DFT results

With LDA, we obtain for a gold-on-nickel substitution (AuNi) in magnesium nickel boride (Mg2Ni3B) [R-3m, #166] (1/12 substitution) (remark: doubtful: it includes the strain energy of another functional's geometry) an energy of substitution of 0.4 eV.

With PBEsol, we obtain for the (10-10) facet of titanium zinc arsenide (Ti6ZnAs2) [P-62m, #189] (slab thickness = 11.9 Å) a density of states within about 0.2 eV of the Fermi energy of 1.163 states/eV per atom.